The reaction O-H* + O-Ti(C5Me5)(OMe)2* → (O)2Ti(C5Me5)(OMe)* + MeOH (later ligand exchange; following O-H* + Ti(C5Me5)(OMe)3 → O-Ti(C5Me5)(OMe)2* + MeOH; the grafted Ti is bonded to one O of the surface) on OH-functionalized amorphous SiO₂ (4.1 groups/nm²) (1.45 nm² surface cell) was studied in r2SCAN+rVV10 (remark: one patch of a glass that a learned potential made), where its zero-point correction to the activation barrier equals -0.03 eV.